Simulation summary

Crystal	Symmetry	Method	Remark	Magnetic moment per atom [μB per atom]	experiment
LuO2H	P63/mmc	PBE	-	0.0	-
NiSr$_2$SiO$_5$	P4/mmm	r2SCAN	-	0.0	-
Ga$_2$Pd$_3$La	P6/mmm	r2SCAN	-	0.0	-
NdTl	Pm-3m	r2SCAN	4f moments left out	0.0	-
La2Be2MnO7	P21212	r2SCAN+U	the magnetic order is undecided	0.2	-
Os$_3$V$_2$Ta$_3$	Pmm2	r2SCAN	-	0.0	-
CoFeMn	Pnma	r2SCAN	-	2.7	-
CoTl$_2$F$_5$	P4/mmm	r2SCAN+U	-	0.0	-
LuBr$_3$	P6$_3$/mmc	r2SCAN+D4	-	0.0	-
CrI3	R-3	r2SCAN+rVV10	-	0.8	saturation moment per atom = 0.775 μB (BiI3 type)
Zn$_2$AuCuTb$_2$	Pmc2$_1$	PBE	4f moments left out	0.0	-
InOBr	Pmmn	r2SCAN+rVV10	-	0.0	-
Rb6I3Cl	R-3c	r2SCAN+rVV10	-	0.0	-
BiTlSe$_2$	P$\bar{3}$m1	r2SCAN+rVV10	-	0.0	-
Lu$_2$O$_5$Se	P2$_1$/c	HSE06	-	0.0	-
PbGd$_2$Ge$_2$	P4/mbm	r2SCAN	-	0.0	-
BiAuYb	P6$_3$mc	r2SCAN	-	0.0	-
RbPO$_3$	Pbcm	r2SCAN	-	0.0	-
FeCuCa$_2$N$_2$	P4$_2$/mcm	HSE06	-	0.5	-
GaGd$_3$Br$_3$	Pm$\bar{3}$m	r2SCAN	-	0.0	-
RhMn$_3$Lu$_2$	Cmcm	r2SCAN	-	0.0	-
Zr$_5$Mg$_2$O$_{12}$	P$\bar{1}$	PBE	-	0.0	-
PdPS	C2/c	HSEsol	-	0.0	-
GeH3AsO6	Pc	r2SCAN+rVV10	-	0.0	-